Computed values

formula, symmetry, case, theory, remark, electron effective mass m* [m0]
trigonal In₅AlP₄As₂, P3m1, -, PBEsol, doubtful: the gap is so narrow that the bands may be inverted, 0.03
orthorhombic CH₃SiNO, Pnma, on the lattice of CH3GeNO, PBEsol, doubtful, 1.09